Simulation summary

We ran r²SCAN+rVV10 on a-Ta17.4Hf11Si2.1O69.6 (remark: a learned potential made the glass) and found that its material density is 7.655 g/cm^3, its Young modulus is 104 GPa, its mean cationic coordination number ⟨CN⟩ is 5.75, its average bond length d_avg is 2.000 Å and its formation energy per atom (E_form) is -3.23 eV per atom.

When a-GeS (atomic ratio Ge:S = 21:79) is calculated with a learned potential, the mass density ρ_m is 2.269 g/cm^3, the number of atoms per unit volume is 33.67 atoms/nm³ and the average coordination number is 2.426.

We ran r²SCAN+rVV10 on a-Hf24.8Ga5Nb3.7O66.4 (remark: a learned potential made the glass) and found that its material density is 8.336 g/cm^3, its Young modulus is 141 GPa, its mean cationic coordination number ⟨CN⟩ is 6.15, its average bond length d_avg is 2.074 Å and its formation energy per atom (E_form) is -3.40 eV per atom.

When a-In26.4Ga10.3Hf2.8O60.6 is calculated with r²SCAN+rVV10 (remark: a learned potential made the glass), the material density is 6.769 g/cm^3, the Young modulus is 114 GPa, the mean cationic coordination number ⟨CN⟩ is 5.46, the average bond length d_avg is 2.098 Å and the formation energy per atom (E_form) is -2.01 eV per atom.

When a-Zr20.5Ta11O68.5 is calculated with r²SCAN+rVV10 (remark: a learned potential made the glass), the material density is 6.489 g/cm^3, the Young modulus is 127 GPa, the mean cationic coordination number ⟨CN⟩ is 6.33, the average bond length d_avg is 2.089 Å and the formation energy per atom (E_form) is -3.42 eV per atom.

When a-Al–Sr–Si–O–N (29.6 at.% Al, 7 at.% Sr, 4.5 at.% Si, 56 at.% O and 2.9 at.% N) is calculated with r²SCAN+rVV10 (remark: a learned potential made the glass), the material density is 3.246 g/cm^3, the Young modulus is 105 GPa, the mean cationic coordination number ⟨CN⟩ is 4.64, the average bond length d_avg is 1.979 Å and the formation energy per atom (E_form) is -3.11 eV per atom.

We ran r²SCAN+rVV10 on a-Sb3Se2 (remark: a learned potential made the glass) and found that its material density is 5.696 g/cm^3, its Young modulus is 26.5 GPa, its average coordination number is 2.75, its average bond length d_avg is 2.760 Å and its formation energy per atom (E_form) is -0.0652 eV per atom.

When a-Hf–Al–O–N (27.2 at.% Hf, 11.1 at.% Al, 43.2 at.% O and 18.5 at.% N) is calculated with r²SCAN+rVV10 (remark: a learned potential made the glass), the material density is 8.446 g/cm^3, the Young modulus is 175 GPa, the mean cationic coordination number ⟨CN⟩ is 5.64, the average bond length d_avg is 2.066 Å and the formation energy per atom (E_form) is -2.96 eV per atom.

We ran r²SCAN+rVV10 on a-La–Zr–Si–O–N (22.4 at.% La, 16.2 at.% Zr, 2.9 at.% Si, 32.2 at.% O and 26.3 at.% N) (remark: a learned potential made the glass) and found that its material density is 5.724 g/cm^3, its Young modulus is 90.0 GPa, its mean cationic coordination number ⟨CN⟩ is 5.72, its average bond length d_avg is 2.329 Å and its formation energy per atom (E_form) is -2.67 eV per atom.

We ran r2SCAN on amorphous CoTaFeY alloy (atomic ratio Co:Ta:Fe:Y = 57:18:14:11) (remark: a learned potential made the glass) and found that its material density is 9.773 g/cm^3, its average coordination number is 12.2, its average bond length d_avg is 2.712 Å and its formation energy per atom (E_form) is 0.0552 eV per atom.

We ran r²SCAN+rVV10 on amorphous In31Hf29Ga21Sn19 oxide (remark: a learned potential made the glass) and found that its material density is 7.177 g/cm^3, its Young modulus is 120 GPa, its mean cationic coordination number ⟨CN⟩ is 5.66, its average bond length d_avg is 2.078 Å and its formation energy per atom (E_form) is -2.41 eV per atom.

When amorphous Al58Ta42 oxide is calculated with r²SCAN+rVV10 (remark: a learned potential made the glass), the material density is 5.600 g/cm^3, the Young modulus is 109 GPa, the mean cationic coordination number ⟨CN⟩ is 4.94, the average bond length d_avg is 1.876 Å and the formation energy per atom (E_form) is -3.12 eV per atom.

We ran r²SCAN+rVV10 on a-Si–Zr–B–O–N (28.3 at.% Si, 5.6 at.% Zr, 3.4 at.% B, 42.7 at.% O and 20.1 at.% N) (remark: a learned potential made the glass) and found that its material density is 2.994 g/cm^3, its Young modulus is 117 GPa, its mean cationic coordination number ⟨CN⟩ is 4.15, its average bond length d_avg is 1.747 Å and its formation energy per atom (E_form) is -2.32 eV per atom.

We ran r²SCAN+rVV10 on a-GeSbTeSe (atomic ratio Ge:Sb:Te:Se = 12:19:38:31) (remark: a learned potential made the glass) and found that its material density is 5.233 g/cm^3, its Young modulus is 17.8 GPa, its average coordination number is 2.53, its average bond length d_avg is 2.653 Å and its formation energy per atom (E_form) is -0.0705 eV per atom.

When amorphous tantala is calculated with r²SCAN+rVV10 (remark: a learned potential made the glass), the material density is 7.724 g/cm^3, the Young modulus is 103 GPa, the mean cationic coordination number ⟨CN⟩ is 5.79, the average bond length d_avg is 1.964 Å and the formation energy per atom (E_form) is -3.03 eV per atom.

We ran r²SCAN+rVV10 on amorphous As16Se84 (remark: a learned potential made the glass) and found that its material density is 4.294 g/cm^3, its Young modulus is 13.5 GPa, its average coordination number is 2.15 and its average bond length d_avg is 2.389 Å.

We ran r²SCAN+rVV10 on a-Ga23.2Al8.5Sn6.9O61.4 (remark: a learned potential made the glass) and found that its material density is 5.213 g/cm^3, its Young modulus is 135 GPa, its mean cationic coordination number ⟨CN⟩ is 4.89, its average bond length d_avg is 1.917 Å and its formation energy per atom (E_form) is -2.21 eV per atom.

We ran r²SCAN+rVV10 on a-Zr15.4Nb11.6Ti4.4O68.6 (remark: a learned potential made the glass) and found that its material density is 5.025 g/cm^3, its Young modulus is 114 GPa, its mean cationic coordination number ⟨CN⟩ is 6.20, its average bond length d_avg is 2.057 Å and its formation energy per atom (E_form) is -3.29 eV per atom.

When amorphous NiZrHf alloy (atomic ratio Ni:Zr:Hf = 69:16:15) is calculated with r2SCAN (remark: a learned potential made the glass), the material density is 9.858 g/cm^3, the average bond length d_avg is 2.673 Å and the formation energy per atom (E_form) is -0.345 eV per atom.

When a-Zr–Hf–Si–Y–O–N (19.9 at.% Zr, 6 at.% Hf, 6 at.% Si, 3.6 at.% Y, 54.8 at.% O and 9.7 at.% N) is calculated with r²SCAN+rVV10 (remark: a learned potential made the glass), the material density is 5.707 g/cm^3, the Young modulus is 130 GPa, the mean cationic coordination number ⟨CN⟩ is 5.90, the average bond length d_avg is 2.101 Å and the formation energy per atom (E_form) is -3.25 eV per atom.

When a-SbTeSe (atomic ratio Sb:Te:Se = 33:33:34) is calculated with r²SCAN+rVV10 (remark: a learned potential made the glass), the material density is 5.549 g/cm^3, the Young modulus is 20.0 GPa, the average bond length d_avg is 2.750 Å and the formation energy per atom (E_form) is -0.0830 eV per atom.

We ran r2SCAN on amorphous CoNiP alloy (atomic ratio Co:Ni:P = 56:33:11) (remark: a learned potential made the glass) and found that its material density is 8.477 g/cm^3, its average coordination number is 12.1, its average bond length d_avg is 2.482 Å and its formation energy per atom (E_form) is -0.0172 eV per atom.

We ran r²SCAN+rVV10 on a-Si28.8Al3.4B2.1O65.8 (remark: a learned potential made the glass) and found that its material density is 2.235 g/cm^3, its Young modulus is 66.9 GPa, its mean cationic coordination number ⟨CN⟩ is 3.94, its average bond length d_avg is 1.616 Å and its formation energy per atom (E_form) is -2.96 eV per atom.

We ran r²SCAN+rVV10 on a-B21.9Ca12.8Si6.6O58.8 (remark: a learned potential made the glass) and found that its material density is 2.507 g/cm^3, its Young modulus is 58.9 GPa, its mean cationic coordination number ⟨CN⟩ is 4.31, its average bond length d_avg is 1.891 Å and its formation energy per atom (E_form) is -2.89 eV per atom.

We ran r²SCAN+rVV10 on a-Zr30Si3.3O66.7 (remark: a learned potential made the glass) and found that its material density is 5.128 g/cm^3, its Young modulus is 127 GPa, its mean cationic coordination number ⟨CN⟩ is 6.21, its average bond length d_avg is 2.096 Å and its formation energy per atom (E_form) is -3.57 eV per atom.

We ran r2SCAN on amorphous Fe59Ni28Nb13 (remark: a learned potential made the glass) and found that its material density is 8.210 g/cm^3, its average coordination number is 12.6, its average bond length d_avg is 2.610 Å and its formation energy per atom (E_form) is 0.0709 eV per atom.

When glassy Si0.63B0.19P0.1La0.08O1.915 is calculated with r²SCAN+rVV10 (remark: a learned potential made the glass), the material density is 2.535 g/cm^3, the Young modulus is 50.1 GPa, the mean cationic coordination number ⟨CN⟩ is 3.97, the average bond length d_avg is 1.670 Å and the formation energy per atom (E_form) is -2.88 eV per atom.

We ran r²SCAN+rVV10 on glassy As0.19Te0.36Se0.4S0.05 (remark: a learned potential made the glass) and found that its material density is 4.889 g/cm^3, its Young modulus is 16.8 GPa, its average coordination number is 2.26, its average bond length d_avg is 2.543 Å and its formation energy per atom (E_form) is 0.0463 eV per atom.

We ran r²SCAN+rVV10 on a-Si–Al–B–O–N (21.4 at.% Si, 9.8 at.% Al, 5.1 at.% B, 60.5 at.% O and 3.2 at.% N) (remark: a learned potential made the glass) and found that its material density is 2.326 g/cm^3, its Young modulus is 74.9 GPa, its mean cationic coordination number ⟨CN⟩ is 3.91, its average bond length d_avg is 1.641 Å and its formation energy per atom (E_form) is -2.82 eV per atom.

When amorphous FeBC alloy (atomic ratio Fe:B:C = 76:17:7) is calculated with r2SCAN (remark: a learned potential made the glass), the material density is 7.310 g/cm^3, the average coordination number is 12.0, the average bond length d_avg is 2.453 Å and the formation energy per atom (E_form) is 0.0690 eV per atom.

We ran r²SCAN+rVV10 on a-Zn35.8In11.3O52.8 (remark: a learned potential made the glass) and found that its material density is 6.048 g/cm^3, its Young modulus is 99.5 GPa, its mean cationic coordination number ⟨CN⟩ is 4.43, its average bond length d_avg is 2.032 Å and its formation energy per atom (E_form) is -1.60 eV per atom.

When a-Nb22.2Ge7.4O70.4 is calculated with r²SCAN+rVV10 (remark: a learned potential made the glass), the material density is 4.032 g/cm^3, the Young modulus is 60.0 GPa, the mean cationic coordination number ⟨CN⟩ is 5.17, the average bond length d_avg is 1.910 Å and the formation energy per atom (E_form) is -2.58 eV per atom.